Computed values

Formula; Case; Method; Remark; Result
a regular Si-Si bond near the interface of nitrided SiO2 on Si(001); 1.2 Å into the Si from interface 1, total charge 0, reaction: Si-Si + H2S → Si-SH + H-Si; HISS; "one path at one site in one model; not checked against measurements"; "E_a,fwd 2.16 eV; reverse activation energy 1.15 eV; ΔE = E_final − E_initial 1.01 eV"
a regular O atom near the interface of amorphous HfO2 on amorphous In3GaZn2O8; 2.8 Å into the amorphous In3GaZn2O8 from interface 2, total charge +1, reaction: O-H → H on another O, sought towards the channel's middle; HSE06; "one path at one site in one model; not checked against measurements"; E_a,fwd 0.04 eV